Simulation summary

rhombohedral HfSiC2 (No. 160), +3% biaxial strain parallel to (0001), zero out-of-plane strain by DFT (PBEsol) → mean distance to the nearest neighbour 2.001 Å, shortest distance from Hf to its first shell of neighbours 2.114 Å, longest distance from Hf to its first shell of neighbours 2.228 Å